Formula & Space group & Method & Formation energy from the elements [eV/atom] \\
\hline
Al$_{3}$Fe$_{8}$Sc & P3m1 & r2SCAN & -0.09 \\